Simulation summary

[r2SCAN + T-matrix and Boltzmann transport] 3C-silicon carbide (F-43m, no. 216), iridium on the carbon site, charge +1, no free-carrier scattering, 1e20 defects/cm³ (remark: this method missed its lab check on dopants that give free carriers; the defect's scattering is probably a little low): lattice thermal conductivity at 300 K (with only the defect's force-constant change) = 305 W/(m K)
[HSE06 (partly with r2SCAN force constants) + T-matrix and Boltzmann transport] monoclinic gallium(III) oxide, fluorine on the oxygen site, threefold (two octahedral Ga neighbors) O site, charge +1, no free-carrier scattering, averaged over directions (remark: the same calculation in r2SCAN missed its lab check on dopants that give free carriers; the defect's scattering is probably a little low): lattice thermal conductivity at 300 K (1e17 defects/cm³) = 16.2 W/(m K), lattice thermal conductivity at 300 K (1e18 defects/cm³) = 16.2 W/(m K), lattice thermal conductivity at 300 K (1e19 defects/cm³) = 16.1 W/(m K), lattice thermal conductivity at 300 K (1e20 defects/cm³) = 15.4 W/(m K), lattice thermal conductivity at 300 K (1e21 defects/cm³) = 11.7 W/(m K)
[HSE06 (partly with r2SCAN force constants) + T-matrix and Boltzmann transport] cubic boron arsenide (F-43m, no. 216), sodium at an interstitial site, charge +1, no free-carrier scattering, 1e20 defects/cm³ (remark: the same calculation in r2SCAN missed its lab check on dopants that give free carriers): lattice thermal conductivity at 300 K (free paths limited by boundaries to 20 nm) = 18.1 W/(m K), lattice thermal conductivity at 300 K (free paths limited by boundaries to 100 nm) = 47.0 W/(m K), lattice thermal conductivity at 300 K (free paths limited by boundaries to 1000 nm) = 103 W/(m K)
[r2SCAN + T-matrix and Boltzmann transport] zinc-blende gallium phosphide (F-43m, no. 216), fluorine on the phosphorus site, charge +2, F relaxed off the site, no free-carrier scattering, 1e20 defects/cm³ (remark: this method missed its lab check on dopants that give free carriers): lattice thermal conductivity at 300 K (with only the defect's mass change) = 101 W/(m K)
[r2SCAN + T-matrix and Boltzmann transport] carbon (C) (Fd-3m, no. 227), germanium substitutional, neutral, 1e20 defects/cm³ (remark: this method missed its lab check): lattice thermal conductivity at 300 K (free paths limited by boundaries to 20 nm) = 62.9 W/(m K), lattice thermal conductivity at 300 K (free paths limited by boundaries to 100 nm) = 169 W/(m K), lattice thermal conductivity at 300 K (free paths limited by boundaries to 1000 nm) = 319 W/(m K)
[HSE06 (partly with r2SCAN force constants) + T-matrix and Boltzmann transport] c-silicon, iodine substitutional, charge +1, no free-carrier scattering (remark: the same calculation in r2SCAN missed its lab check on dopants that give free carriers; rough, as its electronic state depends on the k-points): lattice thermal conductivity at 300 K (1e17 defects/cm³) = 172 W/(m K), lattice thermal conductivity at 300 K (1e18 defects/cm³) = 162 W/(m K), lattice thermal conductivity at 300 K (1e19 defects/cm³) = 123 W/(m K), lattice thermal conductivity at 300 K (1e20 defects/cm³) = 57.8 W/(m K)
[PBEsol (partly with r2SCAN force constants) + T-matrix and Boltzmann transport] wurtzite aluminum nitride (P6_3mc, no. 186), tungsten at an interstitial site, neutral, averaged over directions (remark: the same calculation in r2SCAN missed its lab check; rough, as it's largely extrapolated to long waves; from a small supercell, whose images affect the defect strongly): lattice thermal conductivity at 300 K (1e21 defects/cm³) = 19.2 W/(m K)
[PBEsol (partly with r2SCAN force constants) + T-matrix and Boltzmann transport] wurtzite indium nitride, antimony on the indium site, charge +2, no free-carrier scattering, 1e20 defects/cm³ (remark: the same calculation in r2SCAN missed its lab check on dopants that give free carriers; the defect's scattering is probably a little low; the host's gap nearly or wholly closes in this functional): lattice thermal conductivity at 300 K (perpendicular to c) = 75.6 W/(m K), lattice thermal conductivity at 300 K (along c) = 79.6 W/(m K)
[PBEsol (partly with r2SCAN force constants) + T-matrix and Boltzmann transport] zinc-blende aluminum arsenide (F-43m, no. 216), iron at an interstitial site, neutral, 2 unpaired electrons, 1e20 defects/cm³ (remark: the same calculation in r2SCAN missed its lab check; leaves out scattering by the defect's spin or reorientation): lattice thermal conductivity at 300 K (free paths limited by boundaries to 20 nm) = 6.65 W/(m K), lattice thermal conductivity at 300 K (free paths limited by boundaries to 100 nm) = 14.1 W/(m K), lattice thermal conductivity at 300 K (free paths limited by boundaries to 1000 nm) = 25.9 W/(m K)
[r2SCAN + T-matrix and Boltzmann transport] zinc-blende gallium arsenide, tellurium on the arsenic site, charge +1, no free-carrier scattering (remark: this method missed its lab check on dopants that give free carriers; the defect's scattering is probably a little low): lattice thermal conductivity at 300 K (1e17 defects/cm³) = 42.6 W/(m K), lattice thermal conductivity at 300 K (1e18 defects/cm³) = 42.4 W/(m K), lattice thermal conductivity at 300 K (1e19 defects/cm³) = 41.0 W/(m K), lattice thermal conductivity at 300 K (1e20 defects/cm³) = 32.4 W/(m K), lattice thermal conductivity at 300 K (1e21 defects/cm³) = 16.0 W/(m K)
[HSE06 (partly with r2SCAN force constants) + T-matrix and Boltzmann transport] α-aluminum oxide (R-3c, no. 167), lead on the aluminum site, charge +1, no free-carrier scattering, 1e20 defects/cm³ (remark: the same calculation in r2SCAN missed its lab check on dopants that give free carriers; the defect's scattering is probably a little low; may not be converged in the phonon mesh): lattice thermal conductivity at 300 K (perpendicular to c) = 24.3 W/(m K), lattice thermal conductivity at 300 K (along c) = 25.4 W/(m K)
[PBEsol (partly with r2SCAN force constants) + T-matrix and Boltzmann transport] alpha-gallium nitride, silicon at an interstitial site, charge +4, no free-carrier scattering, 1e20 defects/cm³, averaged over directions (remark: the same calculation in r2SCAN missed its lab check on dopants that give free carriers; the defect's scattering is probably a little low): lattice thermal conductivity at 300 K (free paths limited by boundaries to 20 nm) = 11.8 W/(m K), lattice thermal conductivity at 300 K (free paths limited by boundaries to 100 nm) = 20.9 W/(m K), lattice thermal conductivity at 300 K (free paths limited by boundaries to 1000 nm) = 37.6 W/(m K)
[HSE06 (partly with r2SCAN force constants) + T-matrix and Boltzmann transport] boron nitride (BN) (F-43m, no. 216), nickel at an interstitial site, neutral, 1e20 defects/cm³ (remark: the same calculation in r2SCAN missed its lab check): lattice thermal conductivity at 300 K (with only the defect's force-constant change, as if it had no mass) = 256 W/(m K)
[r2SCAN + T-matrix and Boltzmann transport] rutile tin dioxide, calcium on the tin site, charge -2, no free-carrier scattering, 1e20 defects/cm³, averaged over directions (remark: this method missed its lab check on dopants that give free carriers; the defect's scattering is probably a little low): lattice thermal conductivity at 300 K (free paths limited by boundaries to 20 nm) = 10.3 W/(m K), lattice thermal conductivity at 300 K (free paths limited by boundaries to 100 nm) = 18.8 W/(m K), lattice thermal conductivity at 300 K (free paths limited by boundaries to 1000 nm) = 29.5 W/(m K)
[HSE06 (partly with r2SCAN force constants) + T-matrix and Boltzmann transport] ZB indium phosphide, chlorine on the phosphorus site, charge +2, no free-carrier scattering, 1e20 defects/cm³ (remark: the same calculation in r2SCAN missed its lab check on dopants that give free carriers; the defect's scattering is probably a little low): lattice thermal conductivity at 300 K (with only the defect's force-constant change) = 20.5 W/(m K)
[PBEsol (partly with r2SCAN force constants) + T-matrix and Boltzmann transport] diamond-cubic Ge (Fd-3m), S on Ge's site, neutral, 1e20 defects/cm³ (remark: the same calculation in r2SCAN missed its lab check; rough, as its electronic state depends on the k-points; the host's gap nearly or wholly closes in this functional; the force constants are rough): lattice thermal conductivity at 300 K (free paths limited by boundaries to 20 nm) = 5.94 W/(m K), lattice thermal conductivity at 300 K (free paths limited by boundaries to 100 nm) = 10.8 W/(m K), lattice thermal conductivity at 300 K (free paths limited by boundaries to 1000 nm) = 17.3 W/(m K)
[r2SCAN + T-matrix and Boltzmann transport] monoclinic hafnia, hydrogen on the oxygen site, threefold O site, charge -1, H relaxed off the site, no free-carrier scattering, 1e20 defects/cm³, averaged over directions (remark: this method missed its lab check on dopants that give free carriers; the defect's scattering is probably a little low; the change in the bonds probably reaches beyond the atoms calculated; the host's anharmonic force constants fit less well than usual): lattice thermal conductivity at 300 K (free paths limited by boundaries to 20 nm) = 4.58 W/(m K), lattice thermal conductivity at 300 K (free paths limited by boundaries to 100 nm) = 6.56 W/(m K), lattice thermal conductivity at 300 K (free paths limited by boundaries to 1000 nm) = 8.84 W/(m K)
[HSE06 (partly with r2SCAN force constants) + T-matrix and Boltzmann transport] zinc-blende aluminum phosphide, chlorine on the phosphorus site, charge +2, no free-carrier scattering (remark: the same calculation in r2SCAN missed its lab check on dopants that give free carriers; the defect's scattering is probably a little low): lattice thermal conductivity at 300 K (1e17 defects/cm³) = 105 W/(m K), lattice thermal conductivity at 300 K (1e18 defects/cm³) = 101 W/(m K), lattice thermal conductivity at 300 K (1e19 defects/cm³) = 86.2 W/(m K), lattice thermal conductivity at 300 K (1e20 defects/cm³) = 50.4 W/(m K), lattice thermal conductivity at 300 K (1e21 defects/cm³) = 17.4 W/(m K)
[r2SCAN + T-matrix and Boltzmann transport] magnesium oxide (MgO) (Fm-3m, no. 225), sulfur on the oxygen site, neutral (remark: this method missed its lab check): lattice thermal conductivity at 300 K (1e17 defects/cm³) = 53.8 W/(m K), lattice thermal conductivity at 300 K (1e18 defects/cm³) = 53.6 W/(m K), lattice thermal conductivity at 300 K (1e19 defects/cm³) = 51.9 W/(m K), lattice thermal conductivity at 300 K (1e20 defects/cm³) = 42.3 W/(m K), lattice thermal conductivity at 300 K (1e21 defects/cm³) = 24.3 W/(m K)
[HSE06 (partly with r2SCAN force constants) + T-matrix and Boltzmann transport] β-silicon nitride, vanadium on the silicon site, charge -1, 2 unpaired electrons, no free-carrier scattering, averaged over directions (remark: the same calculation in r2SCAN missed its lab check on dopants that give free carriers; the defect's scattering is probably a little low; leaves out scattering by the defect's spin or reorientation; this method makes the pure crystal's conductivity far too high): lattice thermal conductivity at 300 K (1e17 defects/cm³) = 204 W/(m K), lattice thermal conductivity at 300 K (1e18 defects/cm³) = 198 W/(m K), lattice thermal conductivity at 300 K (1e19 defects/cm³) = 164 W/(m K), lattice thermal conductivity at 300 K (1e20 defects/cm³) = 85.0 W/(m K), lattice thermal conductivity at 300 K (1e21 defects/cm³) = 33.3 W/(m K)
[PBEsol (partly with r2SCAN force constants) + T-matrix and Boltzmann transport] zinc-blende indium arsenide (F-43m, no. 216), zinc on the indium site, charge -1, no free-carrier scattering, 1e20 defects/cm³ (remark: the same calculation in r2SCAN missed its lab check on dopants that give free carriers; the defect's scattering is probably a little low; the change in the bonds probably reaches beyond the atoms calculated; the host's gap nearly or wholly closes in this functional): lattice thermal conductivity at 300 K (free paths limited by boundaries to 20 nm) = 2.94 W/(m K), lattice thermal conductivity at 300 K (free paths limited by boundaries to 100 nm) = 6.08 W/(m K), lattice thermal conductivity at 300 K (free paths limited by boundaries to 1000 nm) = 11.7 W/(m K)
[r2SCAN + T-matrix and Boltzmann transport] wurtzite beryllium oxide, boron on the beryllium site, charge +1, no free-carrier scattering, averaged over directions (remark: this method missed its lab check on dopants that give free carriers; the defect's scattering is probably a little low): lattice thermal conductivity at 300 K (1e17 defects/cm³) = 353 W/(m K), lattice thermal conductivity at 300 K (1e18 defects/cm³) = 352 W/(m K), lattice thermal conductivity at 300 K (1e19 defects/cm³) = 336 W/(m K), lattice thermal conductivity at 300 K (1e20 defects/cm³) = 254 W/(m K), lattice thermal conductivity at 300 K (1e21 defects/cm³) = 139 W/(m K)
[HSE06 (partly with r2SCAN force constants) + T-matrix and Boltzmann transport] indium gallium zinc oxide (ZnInGaO4) (R3m, no. 160), platinum on the indium site, ordered model, charge +1, no free-carrier scattering, averaged over directions (remark: the same calculation in r2SCAN missed its lab check on dopants that give free carriers; the defect's scattering is probably a little low; the real, disordered material conducts heat much less well): lattice thermal conductivity at 300 K (1e17 defects/cm³) = 25.4 W/(m K), lattice thermal conductivity at 300 K (1e18 defects/cm³) = 25.4 W/(m K), lattice thermal conductivity at 300 K (1e19 defects/cm³) = 25.1 W/(m K), lattice thermal conductivity at 300 K (1e20 defects/cm³) = 23.1 W/(m K), lattice thermal conductivity at 300 K (1e21 defects/cm³) = 15.7 W/(m K)
[r2SCAN + T-matrix and Boltzmann transport] zinc-blende boron phosphide (F-43m, no. 216), oxygen on the phosphorus site, charge -1, O relaxed off the site, no free-carrier scattering, 1e20 defects/cm³ (remark: this method missed its lab check on dopants that give free carriers): lattice thermal conductivity at 300 K (free paths limited by boundaries to 20 nm) = 24.8 W/(m K), lattice thermal conductivity at 300 K (free paths limited by boundaries to 100 nm) = 50.3 W/(m K), lattice thermal conductivity at 300 K (free paths limited by boundaries to 1000 nm) = 84.6 W/(m K)
[r2SCAN + T-matrix and Boltzmann transport] wurtzite ZnO (P63mc), B on Zn's site, charge +1, no free-carrier scattering, averaged over directions (remark: this method missed its lab check on dopants that give free carriers; the defect's scattering is probably a little low): lattice thermal conductivity at 300 K (1e17 defects/cm³) = 48.1 W/(m K), lattice thermal conductivity at 300 K (1e18 defects/cm³) = 47.9 W/(m K), lattice thermal conductivity at 300 K (1e19 defects/cm³) = 46.1 W/(m K), lattice thermal conductivity at 300 K (1e20 defects/cm³) = 35.4 W/(m K), lattice thermal conductivity at 300 K (1e21 defects/cm³) = 14.9 W/(m K)
[HSE06 (partly with r2SCAN force constants) + T-matrix and Boltzmann transport] bixbyite indium(III) oxide, calcium on the indium site, C2-symmetric In site, charge -1, no free-carrier scattering (remark: the same calculation in r2SCAN missed its lab check on dopants that give free carriers; the defect's scattering is probably a little low): lattice thermal conductivity at 300 K (1e17 defects/cm³) = 12.8 W/(m K), lattice thermal conductivity at 300 K (1e18 defects/cm³) = 12.8 W/(m K), lattice thermal conductivity at 300 K (1e19 defects/cm³) = 12.7 W/(m K), lattice thermal conductivity at 300 K (1e20 defects/cm³) = 12.3 W/(m K), lattice thermal conductivity at 300 K (1e21 defects/cm³) = 9.89 W/(m K)